Computed values

Compound  Symmetry  Case  Functional  Remark  Result
Ca-Bi compound CaBi  No. 123  (110) surface, 5.2 Å thick layer  r2SCAN  -  density of states within about 0.2 eV of the Fermi level 1.048 states/eV per atom
Nb-W-Pd compound Nb6WPd  No. 139  -  HSE12  -  density of states within about 0.2 eV of the Fermi level 0.526 states/eV per atom
zirconium tantalum silicide ZrTa2Si2  No. 127  -  PBEsol  -  density of states within about 0.2 eV of the Fermi level 0.246 states/eV per atom; shear modulus (Hill average) 123.5 GPa; Young's modulus (Hill average) 305.6 GPa; elastic constant C11 377.0 GPa; elastic constant C12 87.84 GPa; elastic constant C13 127.4 GPa
La6RhCo  R-3  (10-10) surface, 9.7 Å film  HSE06  -  density of states within about 0.2 eV of the Fermi level 0.878 states/eV per atom
calcium iron cobalt carbide CaFeCoC2  No. 119  -  r²SCAN+rVV10  -  density of states within about 0.2 eV of the Fermi level 0.402 states/eV per atom
Ir-Rh compound IrRh3  No. 47  (110) surface, 10.9 Å thick layer  HSE06  doubtful  density of states within about 0.2 eV of the Fermi level 0.978 states/eV per atom
Mg-Y-Ir-Zn compound MgY3Ir3Zn2  No. 38  (010) surface, 12.2 Å thick layer  r²SCAN+SOC  -  density of states within about 0.2 eV of the Fermi level 0.395 states/eV per atom
RuIrNi2Al4  R-3m  (11-20) surface, 4.1 Å film  r2SCAN  -  density of states within about 0.2 eV of the Fermi level 0.575 states/eV per atom
Ca-Mg-Ga compound CaMg5Ga2  No. 71  -  PBEsol  -  density of states within about 0.2 eV of the Fermi level 0.367 states/eV per atom
ZrHfS2Te2  No. 12  2D sheet, layer number N = 1  MS-PBEl  -  density of states within about 0.2 eV of the Fermi level 0.122 states/eV per atom
Mg-Ga compound MgGa2  No. 194  (0001) surface, 6.8 Å thick layer  HISS  doubtful: the cells may differ in a second way, such as a distortion that only some of them made, so their differences needn't come from the stated change  density of states within about 0.2 eV of the Fermi level 0.314 states/eV per atom
Zr-Ti-Sn compound ZrTiSn  -  (001) thin film, roughly 8 angstroms thick, using the ordered phase's crystallographic axes, outermost tin atoms replaced by gallium  r2SCAN  -  density of states within about 0.2 eV of the Fermi level 0.566 states/eV per atom; spin polarisation near the Fermi level 22.31 %; largest spin moment on one atom 0.886 μB
Zr-Ta-Fe compound Zr2TaFe  No. 99  (110) surface, 6.6 Å thick layer  HSE06  -  density of states within about 0.2 eV of the Fermi level 0.568 states/eV per atom; spin polarisation near the Fermi level 1.51 %; largest spin moment on one atom 2.727 μB
titanium oxide Ti2O3  -  (11-20) thin film, ≈8-Å-thick layer  LDA  -  density of states within about 0.2 eV of the Fermi level 0.433 states/eV per atom
hafnium sulfide Hf2S  No. 194  -  r²SCAN+SOC  -  density of states within about 0.2 eV of the Fermi level 0.408 states/eV per atom
Ba-Pd-Sn compound BaPd2Sn2  No. 129  (100) surface, 9.5 Å thick layer  r²SCAN+D3(BJ)-ATM  -  density of states within about 0.2 eV of the Fermi level 0.561 states/eV per atom
Zr-Ni compound Zr5Ni2  No. 15  (001) surface, 9.3 Å thick layer  r2SCAN  -  density of states within about 0.2 eV of the Fermi level 1.078 states/eV per atom
copper molybdenum chloride Cu2MoCl6  No. 146  2D sheet, 2-layer  MS0  -  density of states within about 0.2 eV of the Fermi level 0.496 states/eV per atom; spin polarisation near the Fermi level 99.92 %; largest spin moment on one atom 2.007 μB
MgCo3Al2  -  (110) film, about 8 Å thick, with In for the outermost Al  HSE06  -  density of states within about 0.2 eV of the Fermi level 0.242 states/eV per atom; spin polarisation near the Fermi level 24.23 %; largest spin moment on one atom 1.955 μB
V-Mo-Fe compound VMoFe2  No. 123  -  optB86b-vdW  -  density of states within about 0.2 eV of the Fermi level 0.579 states/eV per atom; mean Fermi velocity 3.471 10⁵ m/s
Co2Ge  Pnma  (100) surface, 9.9 Å film  r²SCAN+rVV10  -  density of states within about 0.2 eV of the Fermi level 0.531 states/eV per atom; spin polarisation near the Fermi level -55.85 %; largest spin moment on one atom 1.982 μB
Nb2RhCo  P4/mmm  -  PBEsol  -  density of states within about 0.2 eV of the Fermi level 0.915 states/eV per atom; shear modulus (Hill average) 70.99 GPa; Young's modulus (Hill average) 193.5 GPa; elastic constant C11 360.5 GPa; elastic constant C12 146.3 GPa; elastic constant C13 180.9 GPa
manganese iron boride MnFeB2  No. 38  (010) surface, 4.3 Å thick layer  HISS  -  density of states within about 0.2 eV of the Fermi level 0.226 states/eV per atom; spin polarisation near the Fermi level 52.76 %; largest spin moment on one atom 3.891 μB
Rh-Ni-Al compound Rh2NiAl  No. 225  (110) surface, 10.4 Å thick layer  r2SCAN  -  density of states within about 0.2 eV of the Fermi level 0.568 states/eV per atom; spin polarisation near the Fermi level -56.48 %; largest spin moment on one atom 1.133 μB